At the WC level, a slab model of the (010) surface of Au4TiMg (~9 Å slab cut parallel to the {001} planes of the tetragonal parent structure) shows a calculated E_gap of 0.00 eV.